Simulation summary

formula  symmetry  method  crystallographic density D_x [g/cm³]  decomposition energy (negative if stable) [meV atom⁻¹]  cohesion energy [eV atom⁻¹]  lab value
NbO₂  I4₁/a  DFT (r2SCAN)  5.90  -23  6.83  NbO2 (tetragonal, I41/a): density 5.9 g/cm³ (theoretical density), cohesive energy 6.9272 eV per atom (0 K)